1. freestanding (011)-oriented ZrO2 thin film 4 cation layers thick, cut from the ferroelectric orthorhombic Pca2_1 phase, polar axis [001], adsorbed species: OH⁻ (positive face) and H⁺ (negative face), 1 each per 38 Å²: r2SCAN on r2SCAN+rVV10 geometries (remark: not checked against measurements) E_surf (mean of both faces, relative to the crystal and free H2O at 0 K) 1.0 J m-2, formation energy relative to monoclinic P21/c bulk and gas-phase H2O at 0 K 658.3 meV per cation, energy of the parent bulk crystal relative to the bulk monoclinic (P21/c) phase 50.0 meV per cation
2. free-standing (0001) film of 12 cation layers cut from layered hexagonal (P63/mmc) AlN, indexing cell: 3.3 × 3.3 × 4.1 Å, adsorbates: none: PBEsol on r2SCAN+rVV10 geometries (remark: not checked against measurements) E_surf (mean of both faces) 1.0 J m-2, total energy with respect to the bulk wurtzite structure (space group P63mc) 276.8 meV per cation, energy of the crystal that it was cut from relative to the bulk wurtzite (P63mc) phase 183.6 meV per cation, absolute vacuum-level difference between the two surfaces 0.00 eV
3. freestanding (110)-oriented monoclinic Hf0.5Zr0.5O2 (P21/c) thin film with a thickness of 8 cation layers, Hf/Zr in alternate layers, double-sided adsorption, 5 H2O per side, cell area 38 Å²: PBEsol on r2SCAN+rVV10 geometries (remark: the same calculation in r2SCAN+rVV10 missed its lab check) E_surf (mean of both faces, relative to the crystal and free H2O at 0 K) -0.9 J m-2, [E(slab + n H2O) − E(bare slab) − n E(H2O)]/n -1.144 eV
4. a free-standing (11-20) film of 10 cation layers cut from wurtzite (P63mc) ZnO, with 1 × (O replaced by NH) on each face per 29 Å² cell: r2SCAN on r2SCAN+rVV10 geometries (remark: not checked against measurements) E_surf (mean of both faces, relative to the crystal and free NH3 and H2O at 0 K) 1.4 J m-2, energy relative to the bulk wurtzite (P63mc) phase and free NH3 and H2O at 0 K 249.3 meV per cation, energy of reaction of the bare film with NH3 to release H2O, per O replaced by NH (exothermic if negative) 0.377 eV